First-principles data

CuBC₄N₄ (copper(I) tetracyanoborate) in #215, -0.8% (001) biaxial strain
functional: r²SCAN+D4
lowest optical phonon frequency at Γ (imaginary shown as negative): 76.28 1/cm
mean clamped-ion dielectric constant: 3.144
mean long-wavelength refractive index: 1.773
optical anisotropy Δn (ne − no): 0.016

CrRbF₆ in #148
functional: r2SCAN
remark: without LO-TO splitting
highest Γ-point phonon frequency: 661 1/cm